DFT results

Within HSE, the H-H pair (H_i–H_i) in monoclinic hafnia is found to have a metastable transition level ε(1-/2-) measured from the VBM of 3.69 eV and a metastable transition level ε(1-/2-) measured down from the CBM of 1.99 eV.